Simulation summary

Th<sub>6</sub>PtC<sub>4</sub> in Cmcm, #63 by r²SCAN+rVV10 -> net spin moment 0.00 μ_B/atom